Si on Zn's site near the interface of amorphous Al2O3 on ZnO(11-20) (2.4 Å into the ZnO from interface 1) was studied in r2SCAN (remark: one site in one model; shallow levels aren't counted), where its stable charge state across the ZnO band gap equals 2 e.
Within r2SCAN ΔSCF on r2SCAN+rVV10 geometries, an N atom (bonded to 2 C and Si, and to Pd of the surface) of intact adsorbed SiMe3(NMe2) on clean (111) surface of palladium (coverage 0.95 per nm²) (remark: not checked against measurements) is found to have a core-level N 1s binding-energy shift (relative to N bonded to 2 C and Si in gaseous SiMe3(NMe2), after adding the adsorbate-free surface's work function) of 0.29 eV, a N 1s BE shift (initial-state only, adsorbate-free surface WF added, vs. N bound to 2 C and Si in TMSDMA gas) of 3.00 eV and a N 1s XPS shift, final-state part (ref. N bonded to 2 C and 1 Si in SiMe3(NMe2) gas, Φ of adsorbate-free surface added) of -2.71 eV.
Within r2SCAN, a Ga atom (bonded to 4 O; 2.84 Å from the defect) at an O vacancy (charge +2; the missing O was bonded to 3 Ga; nearest metals Ga at 2.1 Å, Ga at 2.5 Å, Ga at 2.8 Å, Ga at 3.1 Å and Ga at 3.2 Å) in amorphous InGaO_x (In/Ga = 1/5) (remark: not checked against measurements; a learned potential made the glass; without the cell's charged background, about 0.2 eV higher per unit of positive charge; with the core hole its sign may differ) is found to have a Ga 1s binding energy shift in the initial-state approximation, relative to the Ga mean in the pristine film of -0.05 eV and a defect-induced initial-state shift in the Ga 1s binding energy of the same atom of -0.10 eV.
Within HSE06 (relaxed in HSE06), amorphous gallium zinc oxide (5:1 Ga:Zn) with one O replaced by Cl (at an O site originally bonded to Ga at 1.81 Å, Ga at 1.92 Å, Zn at 2.02 Å) (remark: a learned potential made the glass; not checked against measurements; one site in one model; the ion has left its site, so it's more like an interstitial near a neutral vacancy; includes a lasting rearrangement of the glass) is found to have a (−1/+1) level's depth below the conduction band minimum of -0.18 eV.
Within r2SCAN+rVV10, the etch step F2(g) → F (on the site's neighbour Ge) + F (on the site's own Ge), with the surface's Ge-Ge (the named bond) parted (the first reaction of F2 near the Ge-Ge chain bond of (*Ge)(*GeH)2GeF) on Ge(110), with one H on each top Ge atom (1.36 nm² cell) (remark: its k-points omit Γ, so the gap may be too wide) is found to have a slab valence band maximum (VBM) including surface states, relative to vacuum, before reaction of -5.18 eV and an E_LUMO − E_vac of the slab before reaction of -3.05 eV.
The reaction OH* + H2S → SH* + H2O (surface group's replacement) on OH-covered wurtzite ZnO(0001) with 5.6 bridging OH groups per nm² (1.08 nm² cell) was studied in r2SCAN+rVV10 (remark: the polar slab has an unscreened field; the saddle covers only a later part of the step), where its d(Zn–S) at the TS (bond formed) equals 2.69 Å, its TS bond distance H-O, shorter of the two bonds formed in the reaction equals 0.96 Å, its TS bond distance H-O, longer of the two bonds formed in the reaction equals 1.38 Å, its TS bond length of the S–H bond that is cleaved equals 3.45 Å, its TS bond length of the O–H bond that is cleaved equals 1.08 Å and its TS bond length r(Zn–O), shortest of 3 bonds broken in the reaction equals 2.01 Å.
A Cl atom (bonded to Si, and to Hf of the surface) of intact adsorbed SiCl2 on hydroxylated m-HfO2(-111) with terminal and bridging OH coverages of 2.3 and 2.3 nm⁻² (coverage 0.76 per nm²) was studied in r2SCAN ΔSCF on r2SCAN+rVV10 geometries (remark: its lab check passed, but had no case like this; at best metastable, as a reacted form is lower), where its Cl 2p3/2 binding energy (referenced to the vacuum level of the adsorbate-free surface, calibrated to one measured line) equals 203.58 eV.
Ti on Al's site in rhombohedral LaAlO3 (R-3c) was studied in r2SCAN with HSE06 band edges (remark: such peaks were too low in GaN; this method missed its lab check on levels), where its luminescence peak if a centre of charge 0 captures a hole radiatively equals 3.28 eV.